First-principles data

| formula | space group | case | theory | result |
|---|---|---|---|---|
| Zr2SSeTe2 | Pm | - | r2SCAN+D3(BJ) | a-axis length 6.433 angstrom; cell length b 3.857 angstrom; lattice parameter c 6.676 angstrom; mass per unit volume 5.500 g/cm3; ⟨d_NN⟩ 2.695 angstrom; conventional unit-cell parameter β 90.14 deg |
| cubic Zn2Pd6B | Fm-3m | - | r²SCAN | a-axis length 7.966 angstrom; mass per unit volume 10.25 g/cm3; ⟨d_NN⟩ 2.213 angstrom; shortest interatomic distance 2.040 angstrom |
| cubic Ga4Cu4Ca3 | I-43m | zinc incorporated on the copper sublattice, substitution level 1/16 | r²SCAN | a-axis length 7.484 angstrom; mean distance between the dopant and its 7 nearest neighbours 2.568 angstrom; ΔV_atom/V_atom 0.488 % |
| monoclinic SnZrHf2Se8 | P2/m | - | rVV10 | a-axis length 6.699 angstrom; cell length b 3.819 angstrom; lattice parameter c 12.35 angstrom |
| trigonal Ga4NP2As | P3m1 | - | r²SCAN | a-axis length 3.735 angstrom; lattice parameter c 12.28 angstrom |
| monoclinic Rh6ZrSc5 | C2/m | - | r²SCAN | a-axis length 4.576 angstrom; cell length b 13.72 angstrom; lattice parameter c 6.417 angstrom |
| orthorhombic ZnSn3O4 | Amm2 | - | r2SCAN+D3(BJ) | a-axis length 3.819 angstrom; cell length b 7.532 angstrom; lattice parameter c 19.03 angstrom |
| orthorhombic Ga3RhLa4 | Pmm2 | - | r²SCAN | a-axis length 4.302 angstrom; cell length b 4.540 angstrom; lattice parameter c 10.94 angstrom |
| monoclinic Mo2NbS2Se4 | Cm | - | r2SCAN+D3(BJ) | a-axis length 12.73 angstrom; cell length b 3.319 angstrom; lattice parameter c 9.869 angstrom; mass per unit volume 6.134 g/cm3; ⟨d_NN⟩ 2.476 angstrom; conventional unit-cell parameter β 120.3 deg |
| CaGe2O5 | Pbam | Se substituting for O (site 4 of 4), 1 in 20 | HSE | a-axis length 7.496 angstrom; cell length b 8.441 angstrom; lattice parameter c 5.829 angstrom; mean distance between the dopant and its 2 nearest neighbours 2.298 angstrom; ΔV_atom/V_atom 6.144 % |
| Cu14ZnGe | Amm2 | - | r²SCAN | a-axis length 8.308 angstrom; cell length b 5.174 angstrom; lattice parameter c 8.789 angstrom |
| monoclinic Zn4Hg3Te7 | Cm | copper incorporated on the zinc sublattice (site 4 of 4), substitution level 1/12 | r²SCAN | a-axis length 7.674 angstrom; cell length b 4.430 angstrom; lattice parameter c 25.75 angstrom; mean distance between the dopant and its 4 nearest neighbours 2.597 angstrom; ΔV_atom/V_atom -0.909 % |